Calculated properties

wurtzite AlN (space group P6₃mc), aluminum-site lithium next to aluminum-site zinc, charge -1, spin 1, about Cs symmetry, nucleus: N with 2 Al at 1.86 Å, 1 Zn at 1.98 Å and 1 Li at 2.15 Å, 3.49 Å from the atom with the most spin by PBEsol on HSE06 geometries => isotropic hyperfine parameter A_iso of ¹⁴N 7.38 MHz, axial part b of the ¹⁴N hyperfine interaction (A∥ = a_iso + 2b) 12.0 MHz, ¹⁴N NQCC 3.66 MHz, N↑ − N↓ in the atom's Voronoi cell 0.600 electrons
wurtzite GaN (space group P63mc), Ge on Ga's site next to interstitial N, charge +1, spin 1/2, about C1 symmetry, nucleus: N with 1 N at 1.33 Å and 2 Ga at 1.89 to 1.90 Å, part of the defect and with the most spin by DD-PBE0 on HSE06 geometries => isotropic hyperfine parameter A_iso of ¹⁴N 18.0 MHz, axial part b of the ¹⁴N hyperfine interaction (A∥ = a_iso + 2b) 27.0 MHz, ¹⁴N NQCC -4.05 MHz, N↑ − N↓ in the atom's Voronoi cell 0.500 electrons